First-principles data

compound; space group; case; functional; remark; result
4H-silicon carbide; -; carbon vacancy neighboring a vanadium substitutional on silicon, 4H polytype, charge +1, spin 1, on the hexagonal site of C and the hexagonal site of Si, about C3v symmetry, nucleus: Si with 4 C at 1.88 to 1.91 Å, 5.23 Å from the atom with the most spin, mean of 6 alike; HSE06; -; "net spin on the atom (in its Voronoi cell) 0.004 electrons; net p spin on the atom (in its PAW sphere) 0.002 electrons; net d spin on the atom (in its PAW sphere) 0.001 electrons"
m-hafnia; -; Sn_Hf–F_O center, charge 0, spin 1/2, on the O site with 3 Hf at a mean 2.08 Å, about C1 symmetry, nucleus: Sn with 5 O at 2.05 to 2.32 Å and 1 F at 2.34 Å, part of the defect and with the most spin; r²SCAN on HSE06 geometries; this charge is never the stable one; net spin on the atom (in its Voronoi cell) 0.406 electrons
beta-silicon nitride; -; Ti_Si–C_Si center, charge -1, spin 1/2, about Cs symmetry, nucleus: Ti with 5 N at 1.93 to 2.42 Å, part of the defect and with the most spin; HSE06; -; "net spin on the atom (in its Voronoi cell) 0.870 electrons; net s spin on the atom (in its PAW sphere) 0.007 electrons; net p spin on the atom (in its PAW sphere) 0.007 electrons; net d spin on the atom (in its PAW sphere) 0.823 electrons"
zinc-blende gallium(III) phosphide; F-43m, No. 216; Ga_P, charge -1, spin 1/2, about Cs symmetry, nucleus: Ga with 3 P at 2.35 to 2.37 Å and 1 Ga at 2.52 Å, 2.52 Å from the atom with the most spin; HSE06; -; "net spin on the atom (in its Voronoi cell) 0.258 electrons; net s spin on the atom (in its PAW sphere) 0.044 electrons; net p spin on the atom (in its PAW sphere) 0.189 electrons; net d spin on the atom (in its PAW sphere) 0.013 electrons"
monoclinic zirconium dioxide; P21/c, No. 14; Nb_Zr–Hf_Zr center, charge -1, spin 1, about C1 symmetry, nucleus: Hf with 7 O at 2.06 to 2.25 Å, part of the defect, 4.06 Å from the atom with the most spin; DD-PBE0 on HSE06 geometries; -; net spin on the atom (in its Voronoi cell) 0.005 electrons
c-silicon; -; Te_Si–Bi_Si center, charge 0, spin 1/2, about C3v symmetry, nucleus: Si with 4 Si at 2.36 Å, 4.48 Å from the atom with the most spin, mean of 3 alike, the higher in isotropic coupling's size of 2 such; DD-PBE0 on HSE06 geometries; probably depends on the cell's size; net spin on the atom (in its Voronoi cell) 0.003 electrons
sinoite (disilicon dinitride oxide); -; vanadium substitutional on silicon, charge 0, spin 1/2, about C1 symmetry, nucleus: Si with 1 O at 1.62 Å and 3 N at 1.70 to 1.73 Å, 3.01 Å from the atom with the most spin; HSE06; -; "net spin on the atom (in its Voronoi cell) 0.004 electrons; net s spin on the atom (in its PAW sphere) 0.001 electrons; net p spin on the atom (in its PAW sphere) 0.002 electrons"
HfZrO4; Pc; La on Zr's site next to interstitial H, polar orthorhombic phase, Hf and Zr in alternate (001) planes, charge +1, spin 1/2, about C1 symmetry, nucleus: Hf with 7 O at 2.01 to 2.28 Å, 4.01 Å from the atom with the most spin; r²SCAN on HSE06 geometries; a lower, rearranged state exists; net spin on the atom (in its Voronoi cell) 0.006 electrons
hafnon (hafnium orthosilicate); -; H_i–Ti_Hf center, charge 0, spin 1/2, about C1 symmetry, nucleus: O with 1 Si at 1.62 Å, 1 Ti at 2.14 Å and 1 Hf at 2.23 Å, 2.14 Å from the atom with the most spin; r²SCAN on HSE06 geometries; -; net spin on the atom (in its Voronoi cell) 0.016 electrons
corundum (Al2O3); -; Bi on Al's site, charge +1, spin 1/2, about C3 symmetry, nucleus: O with 3 Al at 1.84 to 1.98 Å and 1 Bi at 2.08 Å, 2.08 Å from the atom with the most spin, mean of 3 alike; r²SCAN on HSE06 geometries; -; net spin on the atom (in its Voronoi cell) 0.171 electrons